DFT results

Calculations on an O atom (bonded to H and C, and to Hf of the surface; donating an H bond to O) of intact adsorbed iPrOH on hydroxylated monoclinic (-111) HfO2 with surface densities of 2.3 × 10¹⁴ cm⁻² terminal OH, 2.3 × 10¹⁴ cm⁻² bridging OH and 2.3 × 10¹⁴ cm⁻² H2O (surface concentration Γ = 0.76 nm⁻²) with r2SCAN ΔSCF on r2SCAN+rVV10 geometries (remark: not checked against measurements) yield a ΔBE of O 1s with respect to O bonded to H and C in isolated gas-phase iPrOH of -0.47 eV, an initial-state part of the O 1s shift (relative to O bonded to H and C in gaseous iPrOH) of 1.43 eV and a final-state (screening) part of the O 1s shift (relative to O bonded to H and C in gaseous iPrOH) of -1.90 eV.
Calculations on an O atom (bonded to 2 Al at 1.70 to 1.71 Å with an angle of 137°; 6.1 Å from the defect's centre; 3.6 Å into the amorphous Al2O3 from the other interface) at an O vacancy (charge 0; 6.7 Å into the amorphous Al2O3 from the interface) in a stack of Al2O3 on Si(001) with PBEsol ΔSCF on HSE06 geometries (remark: atoms' shifts narrowly missed their lab check; one small model of the interface; includes a wider rearrangement of the stack) yield an EB(O 1s, with defect) − EB(O 1s, same atom without defect) of -0.12 eV, an initial-state contribution to the O 1s core-level shift relative to the same atom without the defect of -0.11 eV and a final-state contribution to the O 1s core-level shift relative to the same atom without the defect of -0.01 eV.
Calculations on a complex of B replacing Si and Si on the Hf site (B_Si–Si_Hf) in hafnon (hafnium silicate) (charge -1, atom: O with 1 B at 1.45 Å and 2 Hf at 2.11 to 2.19 Å, 1.4 Å from the defect) with PBEsol ΔSCF on r2SCAN geometries (remark: such values missed their lab check) yield an O 1s core-level shift (CLS) referenced to the ideal bulk crystal of -0.69 eV.
With r2SCAN ΔSCF, we obtain for an O atom (neighbours Zn at 2.07 Å (which has 4 O), In at 2.11 Å (4 O), In at 2.12 Å (4 O), Zn at 2.23 Å (4 O); 2.32 Å from the defect) at an O vacancy (charge +2; the missing O was bonded to 3 In and 1 Zn; nearest metals In at 2.3 Å, In at 2.4 Å, In at 2.7 Å, Zn at 2.8 Å and Zn at 3.2 Å) in a-InZnO (In:Zn = 1:5) (remark: not checked against measurements; a learned potential made the glass; without the cell's charged background, about 0.2 eV higher per unit of positive charge) an O 1s core-level binding energy shift relative to the O average in the defect-free film of 0.60 eV.
Calculations on an O atom (in CO; bonded to C) of reacted Mo(CO)6 (split into C5MoO5 (on Ni) and CO (on Ni)) on adsorbate-free Ni(111) (surface concentration Γ = 1.20 nm⁻²) with PBEsol ΔSCF on r2SCAN+rVV10 geometries (remark: not checked against measurements; other products may be lower) yield an O 1s XPS chemical shift (work function of the adsorbate-free surface added) from O bound to C in gas-phase molybdenum hexacarbonyl of -3.66 eV.
Calculations on a random atom in amorphous 1:4:1 indium-gallium-zinc oxide (in the absence of defects) with r2SCAN ΔSCF (remark: not checked against measurements; a learned potential made the glass) yield a mean shift in O 1s core-electron binding energy (ΔCEBE) across the 3 sites whose first coordination shell is 1 In, 2 Ga and 1 Zn, measured from the O average in the defect-free film of 0.29 eV, a mean shift in O 1s core-electron binding energy (ΔCEBE) across the 4 sites whose first coordination shell is 1 In, 1 Ga and 1 Zn, measured from the O average in the defect-free film of -0.53 eV, a Zn 2p core-level shift (CLS) averaged over 16 sites and referenced to the mean Zn binding energy in the defect-free film of -0.04 eV, a Zn 2p core-level binding energy shift relative to the Zn average in the defect-free film (minimum over 16 sites) of -0.63 eV, a shift in Zn 2p core-electron binding energy (ΔCEBE) from the Zn average of the film without defects, maximum of 16 sites of 0.65 eV and a site-to-site variation (1σ) in the Zn 2p core-level shift across 16 sites of 0.34 eV.
Calculations on a surface O atom (bonded to 3 La, and to Si of the adsorbate; 0.5 Å above the adsorbate-free surface's top heavy atom) beside reacted SiH2I2 (split into H2ISi (on La and O) and I (on La)) on pristine hexagonal La2O3(0001) (surface concentration Γ = 0.83 nm⁻²) with PBEsol ΔSCF on r2SCAN+rVV10 geometries (remark: its lab check passed, but had no case like this; the substrate's O line converged slowly; other products may be lower; a little less sure, as it converged slowly) yield an O 1s relative binding energy (substrate line set to zero) of 2.23 eV.
With r2SCAN ΔSCF on r2SCAN+rVV10 geometries, we obtain for an O atom (bonded to H and C, and to Ga of the surface) of intact adsorbed iPrOH on bare In0.5Ga0.5As(110) (coverage 0.69 per nm²) (remark: not checked against measurements; the alloy is an ordered stand-in) a ΔBE of O 1s with respect to O bonded to H and C in isolated gas-phase iPrOH of -0.42 eV, an initial-state part of the O 1s shift (relative to O bonded to H and C in gaseous iPrOH) of 2.22 eV and a final-state (screening) part of the O 1s shift (relative to O bonded to H and C in gaseous iPrOH) of -2.64 eV.
With HSE06 ΔSCF on r2SCAN+rVV10 geometries, we obtain for an O atom (in Cl2HO3Si; bonded to H and O; accepting an H bond from O, donating an H bond to O) of the adsorbed product of the step O-SiHCl2* + O3 → O-SiCl2(OOOH)* (earlier: SiHCl3 binds at O-H and loses Cl as HCl) on SiO2(101) (α-cristobalite, single SiOH: 4.9 nm⁻²) (surface concentration Γ = 0.61 nm⁻²) (remark: not checked against measurements; the product may have lower forms; less sure, as electrons probably drifted into a level that the hole pulls down) an O 1s binding energy minus that of O bonded to O in gaseous O3 of -1.93 eV.
Calculations on an O atom (bonded to 1 Si at 1.62 Å and 1 Hf at 1.95 Å with an angle of 144°; 4.9 Å from the defect's centre; 2.0 Å into the amorphous SiO2 from the SiO2/HfO2 interface nearest the channel's upper face) at an O vacancy (charge 0; 0.6 Å into the amorphous SiO2 from the SiO2/HfO2 interface nearest the channel's upper face) in a stack of HfO2/SiO2 on Si(110) with r2SCAN ΔSCF on HSE06 geometries (remark: atoms' shifts narrowly missed their lab check; one small model of the interface) yield an O 1s CLS vs. the average BE in the interior of the defect-free a-SiO2 layer atop the channel of -1.12 eV.
Calculations on an O atom (bonded to 1 H at 0.98 Å, 2 Zn at 2.04 to 2.06 Å and 1 In at 2.22 Å; bonded to the added H; 5.1 Å into the amorphous InGaZnO4 from the other interface) at an O vacancy with added 2 H (charge +4; 6.0 Å into the amorphous InGaZnO4 from the interface) in a stack of SiO2 on InGaZnO4 (both amorphous) with HSE06 ΔSCF (remark: atoms' shifts narrowly missed their lab check; one small model of the interface; includes a wider rearrangement of the stack; an unsure alignment; the passivant doesn't stay bonded at the defect) yield an O 1s core-level shift with respect to the mean binding energy in the interior of a-InGaZnO4 without the defect of 1.78 eV.
With HSE06 ΔSCF on r2SCAN+rVV10 geometries, we obtain for an O atom (bonded to C) of intact adsorbed CO on pristine β-Si3N4(10-10) (surface concentration Γ = 0.76 nm⁻²) (remark: not checked against measurements; a bond of the surface opens; less sure, as electrons probably drifted into a level that the hole pulls down) a ΔBE(O 1s) vs. O bonded to C in CO(g) of -5.34 eV.
With r2SCAN ΔSCF, we obtain for an O atom (neighbours Zn at 2.03 Å (which has 5 O), Zn at 2.06 Å (5 O), In at 2.08 Å (5 O), In at 2.32 Å (5 O)) in amorphous 5:1:3 indium-gallium-zinc oxide (pristine, quenched model 6) (remark: not checked against measurements; a learned potential made the glass) an O 1s core-level binding energy shift relative to the O average in the defect-free film of -0.24 eV.
Calculations on an O atom (neighbours Ga at 1.79 Å (which has 3 O), Ga at 1.87 Å (4 O), Zn at 2.01 Å (4 O); 3.62 Å from the defect) at an O vacancy (charge +2; the missing O was bonded to 1 In, 1 Ga and 1 Zn; nearest metals In at 2.1 Å, Zn at 2.3 Å, Ga at 2.6 Å, Ga at 3.7 Å and Ga at 3.9 Å) in amorphous 1:2:1 indium-gallium-zinc oxide with HSE06 ΔSCF on r2SCAN geometries (remark: not checked against measurements; a learned potential made the glass; without the cell's charged background, about 0.2 eV higher per unit of positive charge) yield an O 1s core-level binding energy shift relative to the O average in the defect-free film of 0.72 eV.
Calculations on an O atom (bonded to 2 Hf at 1.91 to 1.97 Å with an angle of 122°; 2.3 Å from the defect's centre; 1.2 Å into the amorphous HfO2 from the interface) at an O vacancy (charge +2; 3.2 Å into the amorphous HfO2 from the interface) in a stack of amorphous HfO2 on monolayer WS2 with HSE06 ΔSCF on HSE06+D3(BJ) geometries (remark: atoms' shifts narrowly missed their lab check; one small model of the interface) yield an EB(O 1s, with defect) − EB(O 1s, same atom without defect) of 1.03 eV.
Calculations on an O atom (bonded to 1 B at 1.36 Å and 1 Si at 1.70 Å with an angle of 135°; bonded to the added B; 0.2 Å into the Si from the interface) at a Si dangling bond (backed by two Si and one O) with B in place of the Si (charge 0; 0.9 Å into the Si from the interface) in a stack of HfO2 on Si(001) with r2SCAN ΔSCF on HSE06 geometries (remark: atoms' shifts narrowly missed their lab check; one small model of the interface) yield an EB(O 1s, with defect) − EB(O 1s, same atom without defect) of 0.35 eV.
Calculations on an O atom (bonded to 2 Ge at 1.73 to 1.79 Å with an angle of 136°; 3.6 Å from the defect's centre; 0.5 Å into the amorphous GeO2 from the interface) at a Ge dangling bond (backed by three Ge) (charge 0; spin moment 1 μB; 1.0 Å into the Ge from the interface) in a stack of GeO2 film on the Ge(111) substrate with HSE06 ΔSCF (remark: atoms' shifts narrowly missed their lab check; one small model of the interface; the mean of any spin-split line) yield an O 1s core-level shift with respect to the mean binding energy in the interior of a-GeO2 without the defect of -0.96 eV.
With r2SCAN ΔSCF, we obtain for an O atom (neighbours In at 2.07 Å (which has 6 O), In at 2.14 Å (6 O), In at 2.15 Å (5 O), In at 2.61 Å (7 O); 2.58 Å from the defect) at interstitial H (charge -1; as H on metal; nearest metals In at 1.9 Å, In at 1.9 Å, In at 2.4 Å, In at 3.1 Å and In at 3.2 Å) in a-InGaO (In:Ga = 3:1) (remark: not checked against measurements; a learned potential made the glass; usually not the lowest form at this charge; without the cell's charged background, about 0.2 eV higher per unit of positive charge) an O 1s core-level binding energy shift relative to the O average in the defect-free film of -0.68 eV.
Calculations on an O atom (neighbours Ga at 1.84 Å (which has 4 O), In at 2.03 Å (4 O), In at 2.23 Å (4 O); 3.54 Å from the defect) at an O vacancy (charge 0; the missing O was bonded to 1 In and 2 Ga; nearest metals In at 1.6 Å, Ga at 1.7 Å, Ga at 2.4 Å, Ga at 3.2 Å and Ga at 3.7 Å) in a-InGaO (In:Ga = 1:2) with HSE06 ΔSCF on r2SCAN geometries (remark: not checked against measurements; a learned potential made the glass) yield an O 1s core-level binding energy shift relative to the O average in the defect-free film of -0.06 eV.
With HSE06 ΔSCF on r2SCAN geometries, we obtain for an O atom (of a hydroxyl; neighbours Ga at 1.87 Å (which has 4 O), Ga at 2.03 Å (5 O); H at 0.971 Å; 0.97 Å from the defect) at interstitial H (charge -1; as a hydroxyl; nearest metals Ga at 2.4 Å, Ga at 2.6 Å, Ga at 2.8 Å, Ga at 2.9 Å and Ga at 3.1 Å) in a-GaZnO (Ga:Zn = 2:1) (remark: a learned potential made the glass; metals trap two of the electrons; without the cell's charged background, about 0.2 eV higher per unit of positive charge) an O 1s core-level binding energy shift relative to the O average in the defect-free film of 1.65 eV.
Calculations on an O atom (bonded to 2 Al at 1.75 to 1.76 Å and 1 Hf at 2.11 Å; 2.4 Å from the defect's centre; 0.9 Å into the amorphous Al2O3 from the interface) at interstitial H (charge -1; 0.2 Å into the amorphous HfO2 from the interface) in a stack of amorphous HfO2 on amorphous Al2O3 with PBEsol ΔSCF on HSE06 geometries (remark: atoms' shifts narrowly missed their lab check; one small model of the interface; includes a wider rearrangement of the stack) yield an EB(O 1s, with defect) − EB(O 1s, same atom without defect) of -0.49 eV, an initial-state contribution to the O 1s core-level shift relative to the same atom without the defect of -0.50 eV and a final-state contribution to the O 1s core-level shift relative to the same atom without the defect of 0.01 eV.
With HSE06 ΔSCF on r2SCAN geometries, we obtain for an O atom (of a hydroxyl; neighbours Zn at 1.91 Å (which has 4 O), Zn at 1.96 Å (4 O); H at 0.984 Å; 0.98 Å from the defect) at interstitial H (charge +1; as a hydroxyl; nearest metals Zn at 2.3 Å, Zn at 2.4 Å, Ga at 2.5 Å, Zn at 2.8 Å and Zn at 3.0 Å) in a-GaZnO (Ga:Zn = 1:2) (remark: a learned potential made the glass; without the cell's charged background, about 0.2 eV higher per unit of positive charge) an O 1s core-level binding energy shift relative to the O average in the defect-free film of 0.57 eV.
Calculations on an O atom (bonded to C, and to Zr of the surface) of intact adsorbed CF3COOH on pristine monoclinic ZrO2(-111) (surface concentration Γ = 0.75 nm⁻²) with PBEsol ΔSCF on r2SCAN+rVV10 geometries (remark: not checked against measurements; at best metastable, as a reacted form is lower; a bond of the surface opens) yield a ΔBE(O 1s) vs. O bonded to C in CF3COOH(g) of -2.93 eV.
With HSE06 ΔSCF on r2SCAN+rVV10 geometries, we obtain for an O atom (bonded to H and C, and to Ga of the surface; donating 2 H bonds to O) of intact adsorbed MeOH on hydroxylated β-Ga2O3(010) surface with 5.8 terminal and 5.8 bridging OH groups per nm² (surface concentration Γ = 0.73 nm⁻²) (remark: not checked against measurements) an O 1s core-level shift (CLS) with respect to O bonded to H and C in gas-phase MeOH of -0.38 eV.